When MgZn3Hg2O6 (Pm, No. 6) is calculated with DFT-r2SCAN, the calculated band gap E_g is 1.18 eV.
We ran DFT (LDA) on ruthenium (Ru) (R-3m, No. 166) and found that its electronic density of states near the Fermi level (within about 0.2 eV) is 0.836 states/eV per atom and its avg. Fermi velocity v_F is 5.604 10⁵ m/s.
When SrGe3Si (I4mm, No. 107) is calculated with PET-MAD-S 1.6 (machine-learned potential), the min. optical phonon freq. at Γ (imag. as negative) is 75.72 cm⁻¹.
We ran vdW-DF2 on Ca3AsBrCl2 (P4/mmm, No. 123) and found that its heat of formation is -2.29 eV/atom.
We ran DFT-PBEsol on YZnSbO (R-3m, No. 166) and found that its atomic volume is 19.2 Å^3/atom.
When SrAg2SeTe (P3m1, No. 156) is calculated with DFT-PBEsol, the min. optical phonon freq. at Γ (imag. as negative) is 39.56 cm⁻¹.
We ran DFT-PBEsol on Mg4Zn2Te3S3 (P1) and found that its bulk modulus is 50 GPa.
When In3AlGa2Sb6 (P31m, No. 157) is calculated with DFT-HSE06, the heat of formation is -0.21 eV/atom.
We ran DFT-r2SCAN on In7NAs6 (R3m, No. 160) and found that its heat of formation is -0.24 eV/atom.
We ran DFT-HSE06 on LiAgO2 (Pmna, No. 53) and found that its heat of formation is -0.65 eV/atom.
When PbSbO2F (P21/m) is calculated with rVV10, the calculated band gap E_g is 2.75 eV.
When orthorhombic copper germanate (Pmma, No. 51) (-1% uniaxial strain along [010]) is calculated with rVV10 (remark: not the ground state), the min. optical phonon freq. at Γ (imag. as negative) is 58.77 cm⁻¹.
When MnTiNbAu (P4mm, No. 99) is calculated with DFT-r2SCAN, the atomic volume is 16.5 Å^3/atom.
We ran DFT (LDA) on Pb2ZnSeTe2 (I-4m2, No. 119) and found that its calculated band gap E_g is 0.20 eV.
We ran HSE12 on La6InAgZn4 (I4/mmm, No. 139) (+2.4% uniaxial strain along [001], other dimensions held) and found that its electronic density of states near the Fermi level (within about 0.4 eV) is 0.762 states/eV per atom.
When strontium scandate (SrSc2O4) (Ama2, No. 40) is calculated with SevenNet-0 (machine-learned potential), the atomic volume is 17.6 Å^3/atom.